We ran DFT (r2SCAN) on a Ga atom (bonded to 4 O; to 5 O without the defect; 2.44 Å from the defect) at an O vacancy (charge 0; the missing O was bonded to 1 In and 2 Ga; nearest metals In at 1.5 Å, Ga at 1.6 Å, Ga at 2.4 Å, Zn at 2.7 Å and In at 3.4 Å) in amorphous In-Ga-Zn oxide (In:Ga:Zn = 3:1:1) (remark: such values missed their lab check; a learned potential made the glass) and found that its ⁷¹Ga quadrupole coupling constant (C_Q) is -10.3 MHz and its asymmetry η_Q of the quadrupole coupling tensor is 0.41. When the aqueous cleavage of the Si-O bond of Si(CH3)2-O in the ring Si(CH3)2O(SiH2O) (a cluster model of a low-k organosilicate) by HF2⁻ (3 further explicit waters, etchant at 1 mol/L, associative path) is calculated with ωB97M-V/SMD//B3LYP-D4 (remark: this method missed its lab check; the change with temperature is unreliable), the Gibbs free energy barrier at 80 °C (largest rise from the reactants or any preceding minimum) is 42.3 kJ mol⁻¹ and the log10 of the reaction rate per bond in 1/s from the Eyring equation at 80 °C with 1 M etchant is 6.6. We ran HSE06 on r2SCAN geometries on an O atom (bonded to 2 Ga and 1 Zn; 3.99 Å from the defect) at interstitial H (charge -1; as H on metal; nearest metals Zn at 1.6 Å, Zn at 1.6 Å, Ga at 2.7 Å, Ga at 3.0 Å and Ga at 3.4 Å) in amorphous Ga-Zn-O with Ga:Zn = 1:1 (remark: such values missed their lab check; a learned potential made the glass; usually not the lowest form at this charge; includes a lasting rearrangement of the glass) and found that its C_Q(¹⁷O) is 5.42 MHz. When a Ga atom (bonded to 4 O; 3.09 Å from the defect) at an O vacancy holding one H (charge -1; as H on metal; the missing O was bonded to 3 Ga; nearest metals Ga at 1.7 Å, Ga at 1.8 Å, Ga at 2.2 Å, Zn at 2.9 Å and Ga at 3.1 Å) in amorphous Ga-Zn-O with Ga:Zn = 2:1 is calculated with LAK on r2SCAN geometries (remark: such values missed their lab check; a learned potential made the glass; metals trap two of the electrons), the ⁷¹Ga quadrupole coupling constant (C_Q) is -8.6 MHz. We ran DFT (r2SCAN) on S diffusion along the Σ9 (221)[1-10] STGB in fcc Ir (remark: this method missed its lab check) and found that its migration barrier of the S_Ir–V_Ir complex in the [1-10] direction is 2.00 eV, its migration barrier of the S_Ir–V_Ir complex in the [11-4] direction is 2.06 eV, its E_m of the S interstitial/interstitialcy along [1-10] is 0.80 eV and its E_m of the S interstitial/interstitialcy along [11-4] is 3.39 eV. We ran PBEsol on HSE06 geometries on a vanadium atom occupying a boron lattice site in cubic BN (boron nitride) [F-43m] (charge 0, spin 1, about Td symmetry, nucleus: B with 4 N at 1.52 to 1.58 Å, 2.61 Å from the atom with the most spin, mean of 12 alike) and found that its isotropic ¹¹B hyperfine coupling constant is 7.90 MHz, its ¹¹B anisotropic hyperfine constant b (A∥ = a + 2b) is 1.36 MHz, its ¹¹B nuclear quadrupole coupling eQV_zz/h is 0.32 MHz and its ∫(ρ↑ − ρ↓) dV over the atom's Voronoi cell is 0.012 electrons. We ran r2SCAN+rVV10 on one adsorbed In atom on an Mg(0001) substrate and found that its shortest adatom–Mg bond length at the saddle point of the hop with the lowest activation energy is 3.03 angstrom, its adatom height at the transition state of the easiest hop, relative to the clean surface's outermost atom is 2.38 angstrom and its abs(m_s) of the adatom from Hirshfeld partitioning, saddle point of the lowest-barrier hop is 0.00 μB. When a surface Si atom (bonded to 2 Si and 4 Ti, and to Si of the adsorbate; 0.1 Å below the adsorbate-free surface's top heavy atom; one of 2 alike) beside reacted SiI4 (split into Si (on Si and Ti) and 4 × I (on Ti)) on clean (001) face of TiSi2 in the C54 structure (θ = 0.64 nm⁻²) is calculated with RPBE ΔSCF on r2SCAN+rVV10 geometries (remark: its lab check passed, but had no case like this; the thin slab distorts; the surface is metastable, as it has a lower form; other products may be lower), the binding energy of the Si 2p3/2 photoemission line (zero at the Fermi level, calibrated using one measured line) is 99.16 eV and the XPS chemical shift of Si 2p3/2 from the substrate component is 0.08 eV. When SiCl2CH3* dissociation to SiClCH3* and Cl* on NiSi(010) with mixed Ni/Si termination (indexed with b < a < c) is calculated with rev-vdW-DF2 (remark: not checked against measurements), the reaction energy at infinite separation of the adsorbed species is -0.59 eV. We ran DFT (r2SCAN) on an O atom (bonded to 1 Ga and 3 Zn at 1.79 to 2.43 Å) in amorphous 1:1:4 indium-gallium-zinc oxide (melt-quench model no. 5, without defects) (remark: such values missed their lab check; a learned potential made the glass) and found that its C_Q(¹⁷O) is 3.70 MHz and its asymmetry η_Q of the quadrupole coupling tensor is 0.56. When a hydrogen–molybdenum defect pair (H_i–Mo_W) in tungstenite (tungsten disulfide) [P63/mmc] (2H polytype, lattice fixed to experiment, defect charge -1, point group Cs) is calculated with RPBE, the length of the defect's H-S bond is 1.476 angstrom. When a beryllium–arsenic defect pair (Be_C–As_C) in cubic diamond (carbon) (most favourable atomic arrangement for each defect charge) is calculated with DFT (r2SCAN), the V_rel (q = +1, E_F = VBM) is 11.3 Å^3, the relaxation volume at charge +1, Fermi level at the bottom of the conduction band is 12.1 Å^3, the dΔE_f/dε for (001) in-plane biaxial strain (positive in tension), q = +1, ε_F = 0 at the VBM is -568 meV/%, the dE_f/dε for uniaxial stress ∥ [110] (ε > 0 in tension, q = +1, E_F = E_VBM, min. over orientations) is -405 meV/% and the maximum strain derivative of the defect formation energy over orientations, uniaxial tension along [110], charge state +1, Fermi level at the VBM is -156 meV/%. When the adsorbed product of the step O-H* + O-MoF5* → (O)2MoF4* + HF (earlier: MoF6 binds at O-H and loses F as HF) on am-InGaZnO4 with a surface OH concentration of 6.9 per nm² (θ = 0.86 nm⁻²) is calculated with r2SCAN on r2SCAN+rVV10 geometries (remark: one small patch, and a learned potential made the glass; the surface is metastable, as it has a lower form; the product may have lower forms), the vacuum-level shift upon adsorption (vs. the adsorbate-free surface) is 0.59 eV. We ran ωB97M-V/SMD//B3LYP-D4 on the aqueous cleavage of the Al-As bond of Al(OH)2(H2O)-AsH2 (a cluster model of AlAs) by HF (3 further explicit waters, etchant at 1 mol/L, a path on which the metal first binds the new group) (remark: this method missed its lab check; the metal has fewer neighbors than in many solids, so may react far more easily than its film; the metal may hold too few waters; ωB97M-V's barriers on metals are below measured ones) and found that its Gibbs free energy barrier at 25 °C (largest rise from the reactants or any preceding minimum) is 52.7 kJ mol⁻¹ and its log10 of the reaction rate per bond in 1/s from the Eyring equation at 25 °C with 1 M etchant is 3.6. We ran HSE06 ΔSCF on r2SCAN geometries on a tantalum–magnesium defect pair (Ta_Hf–Mg_Hf) in monoclinic hafnia [P21/c] (charge -1, atom: Mg with 7 O at 2.04 to 2.47 Å, part of the defect) (remark: such values missed their lab check, which had only other elements; the frozen core may make Mg's shifts 10 to 20% too large) and found that its Mg 2p XPS chemical shift vs. Mg on the Hf site (q = -2) is 0.35 eV. We ran r2SCAN+rVV10 on TiO2-terminated tetragonal SrTiO3(001), initially bare, with 9.9 O per nm² each replaced by 2 F (1.21 nm² supercell) (remark: a rebuilt layer, which a real surface needn't reach; the slab may be too thin) and found that its average Bader charge, before surface modification, on surface Sr atoms that receive 4 added F is 1.62 e, its final-state mean Bader charge of surface strontium bonded to 4 added F is 1.73 e, its initial mean bond distance to back-bonded O neighbors, intact bonds, for surface Sr that takes up 4 added F is 2.714 angstrom and its mean bond distance from surface Sr carrying 4 added F to its back-bonded O neighbors, intact bonds, after modification is 2.896 angstrom. We ran r2SCAN ΔSCF on r2SCAN+rVV10 geometries on a Mo atom (bonded to 5 Cl) of intact adsorbed MoCl5 on bare Si(100), with buckled dimers (p(2×2)) (coverage 0.85 per nm²) (remark: not checked against measurements; may be in another magnetic state; at best metastable, as a reacted form is lower; about the mean of a spin-split line; less sure for a transition metal in a compound) and found that its initial-state part of the Mo 3d5/2 shift (relative to Mo bonded to 6 C in gaseous hexacarbonylmolybdenum) is 2.18 eV. We ran DFT-PBEsol on tungsten-vacancy-assisted migration of tungsten-site gallium in body-centered cubic tungsten (path: the lowest for long-range travel) (remark: this method missed its lab check) and found that its ΔV_m (> 0 if the migration barrier rises under compression) is 0.1 Å^3, its minimum ∂E_m/∂ε_biax over orientations, (110) plane, tensile strain positive is -70 meV/%, its rate of change of the diffusion barrier with equibiaxial tensile strain in the (110) plane, highest value over orientations is 50 meV/%, its minimum strain derivative of the migration barrier over orientations, uniaxial stress along [100] (tensile strain positive) is -15 meV/% and its highest change in migration barrier per unit tensile strain over all orientations, uniaxial stress along [100] is 6 meV/%. When an O atom (bonded to 3 Ga; 3.52 Å from the defect) at interstitial H (charge -1; as a hydroxyl; nearest metals Ga at 2.4 Å, Ga at 2.5 Å, Ga at 2.8 Å, Ga at 3.0 Å and Ga at 3.0 Å) in amorphous Ga2O3 (a-Ga2O3) is calculated with DFT (r2SCAN) (remark: not checked against measurements; a learned potential made the glass; metals trap two of the electrons; includes a lasting rearrangement of the glass; without the cell's charged background, about 0.2 eV higher per unit of positive charge; with the core hole its sign may differ), the O 1s BE shift (initial state only) vs. mean O BE of the defect-free film is -0.14 eV and the initial-state O 1s core-level binding energy shift relative to the same atom in the defect-free structure is -0.30 eV. We ran r2SCAN+rVV10 on the etch step Cl2(g) → Cl (on the site's neighbour Ge) + Cl (on the site's own Si), with the surface's Si-Ge parted (the first reaction of Cl2 near the Si-Si back bond of (*Ge)(*GeH)(*Si)SiH) on hydrogen-passivated Si0.5Ge0.5(100)-2×1 surface with a single H bonded to every dimer atom (at a site with one Si that starts bonded to H at 1.49, Si at 2.36, Ge at 2.40 and Ge at 2.45 Å, 1.22 nm² cell) (remark: not checked against measurements; one random arrangement of the alloy) and found that its adsorption energy E_ads before reaction (negative = exothermic) is -0.27 eV and its E(product) − E(separated reactants) is -3.27 eV. When the gas-phase ligand exchange CoCl2 + Zn(C2H5)2 → Co(C2H5)Cl + Zn(C2H5)Cl is calculated with PW6B95-D3(BJ)//ωB97X-D3(BJ) (remark: not checked against measurements), the molar reaction enthalpy Δ_rH at T = 298 K is 0.9 kJ mol⁻¹. When gaseous Ga(PH3) (name: (phosphine)gallium) is calculated with binary-encounter-Bethe (BEB) theory on G0W0 levels//ωB97X-D3(BJ) (remark: not checked against measurements), the Maxwellian-averaged ionization rate coefficient at an electron temperature of 2 eV is 2.6e-15 m³/s, the Maxwellian-averaged ionization rate coefficient at an electron temperature of 3 eV is 9.4e-15 m³/s, the Maxwellian-averaged ionization rate coefficient at an electron temperature of 5 eV is 3.2e-14 m³/s and the Maxwellian-averaged ionization rate coefficient at an electron temperature of 10 eV is 1.1e-13 m³/s. When the reaction 2 Ni(iPr-dad)2(g) + 3 AlH3(N(CH3)3)(g) → Ni2Al3(s) + 3 N(CH3)3(g) + 32/3 CH3CCH(g) + 19/6 H2(g) + 8 NH3(g) (iPr-dad: 1,4-diisopropyl-1,4-diazabutadiene) is calculated with ωB97M-V with measured sublimation enthalpies and rev-vdW-DF2's formation energy of the solid (remark: this method missed its lab check), the reaction enthalpy ΔH at T = 298 K is 13.72 eV. When a hydrogen atom occupying a selenium lattice site (H_Se) in tetragonal ordered Mg0.5Zn0.5Se [P-4m2] (ordered phase of the alloy) is calculated with DD-RSH-CAM, the distance between H and its nearest neighbor Mg in the +1 charge state is 1.87 angstrom, the displacement of H from the lattice site in charge state +1 is 0.80 angstrom, the distance between H and its nearest neighbor Mg in the -1 charge state is 1.78 angstrom and the displacement of H from the lattice site in charge state -1 is 1.43 angstrom. When AsH3 adsorbate on the clean (110) surface of tantalum (coverage 0.81 per nm², reacted: split into As (on Ta) and 3 × H (on Ta), 3 As-H bonds opened) is calculated with vdW-DF2 (remark: the same calculation in r2SCAN+rVV10 missed its lab check), the adsorption energy of the reacted state relative to the gas-phase molecule (negative if exothermic) is -4.78 eV. When gaseous Hf(vinyl)4 (name: tetravinylhafnium) is calculated with CCSD(T)//ωB97X-D3(BJ) (remark: not checked against measurements), the IP_vert is 9.32 eV, the ionization energy (adiabatic, cation rearranged) is 5.73 eV, the adiabatic electron affinity is 0.36 eV and the anion vertical detachment energy is 0.57 eV. When a rhenium atom occupying a zirconium lattice site (Re_Zr) in rhombohedral ordered PbZr0.5Ti0.5O3 [R3m] is calculated with hybrid DFT (HSE06), the distance between Re and its nearest neighbor O in the +3 charge state is 1.78 angstrom, the displacement of Re from the lattice site in charge state +3 is 0.17 angstrom, the distance between Re and its nearest neighbor O in the +2 charge state is 1.76 angstrom, the displacement of Re from the lattice site in charge state +2 is 0.15 angstrom, the distance between Re and its nearest neighbor O in the +1 charge state is 1.85 angstrom and the displacement of Re from the lattice site in charge state +1 is 0.14 angstrom. We ran r2SCAN ΔSCF on an O atom (of a hydroxyl; neighbours Ga at 1.93 Å (which has 4 O), Zn at 2.06 Å (4 O), In at 2.31 Å (6 O); H at 0.982 Å; 0.98 Å from the defect) at interstitial H (charge +1; as a hydroxyl; nearest metals Ga at 2.4 Å, Zn at 2.5 Å, Ga at 2.7 Å, Zn at 2.8 Å and In at 2.9 Å) in amorphous 1:1:2 indium-gallium-zinc oxide (remark: a learned potential made the glass; without the cell's charged background, about 0.2 eV higher per unit of positive charge) and found that its ΔE_B(O 1s) with respect to the pristine-film O average is 2.36 eV. We ran DFT (r2SCAN) on NaCl [Fm-3m] (in shear on (110) along [1-10], other stresses relaxed) and found that its ΔV/V_0 at shear strain γ = 1.4% is 0.1 %, its ΔV/V_0 at shear strain γ = 3.5% is 0.3 %, its ΔV/V_0 at shear strain γ = 7% is 1.0 %, its ΔV/V_0 at shear strain γ = 10.5% is 2.1 % and its ΔV/V_0 at shear strain γ = 14% is 3.6 %. When an O vacancy with added N near the interface of monoclinic HfO2(001) on amorphous SiO2 (0.7 Å into the monoclinic HfO2 from interface 1) is calculated with hybrid DFT (HSE06) (remark: one site in one model), the net spin magnetic moment in charge state +5 is 0.00 μB, the nearest-neighbour distance of the N atom (N–O), q = +5 is 1.210 angstrom and the intrinsic atomic orbital (IAO) partial charge of N in charge state +5 is 0.38 e. When Mn in place of Al at the 180° domain wall on (11-20) in wurtzite AlN (the armchair inversion boundary, charge -1, one defect per 107 Å² of wall, wall moving held flat) is calculated with PBEsol on r2SCAN+rVV10 geometries (remark: not checked against measurements; uncorrected for its images' field, which can attract the wall), the energy barrier for the domain wall to step through the defect in the easier direction is 1.783 eV, the energy barrier for the domain wall to step through the defect in the harder direction is 1.783 eV, the overall energy barrier for the domain wall to pass the defect, easier direction is 1.951 eV and the maximum cumulative energy rise as the domain wall passes the defect, harder direction is 1.951 eV. We ran TASK on r2SCAN+rVV10 geometries on a shorted capacitor of wurtzite Al0.67Sc0.33N (0001) between Ti-ended TiN(111) electrodes (8 cation planes thick, ordered alloy with zigzag chains of the rarer cation, rock-salt TiN strained to fit the film, abrupt single-domain model, with Hf in place of all the outermost cations at its top interface, at the bottom electrode) (remark: the same calculation in r2SCAN+rVV10 missed its lab check; the electrode is strained by up to 5.6%; includes any change in the interface's bonding) and found that its change in the interfacial barrier E_C − E_F on ferroelectric switching (P away from minus toward the electrode) is -1.43 eV.